HSE gives a C atom (bonded to 4 Si at 1.90 to 1.96 Å; 1.9 Å from the defect's centre; 1.2 Å into the 4H-SiC from the interface at the Si face (0001) of 4H-SiC) at a Si dangling bond (backed by three C) (charge 0; spin moment 1 μB; 0.7 Å into the 4H-SiC from the interface at the Si face (0001) of 4H-SiC) in a stack of SiO2 on the polar faces of 4H-SiC (model 3) (remark: one small model of the interface) a ground-state intrinsic atomic orbital (IAO) charge on the carbon atom of -1.03 e.